P8 S1 Se3 (space group No. 8) by M08-HX => computed band gap 2.34 eV
Ge1 S2 (space group No. 14), constrained to the SiS2 lattice by HSE06+D3(BJ) => frequency of the lowest Γ-point optical mode (negative values denote imaginary frequencies) 64.88 cm⁻¹